According to CAM-B3LYP, ScInGa2N4 [P3m1] (at 1.5 GPa) has a calculated minimum vertical band gap of 5.237 eV.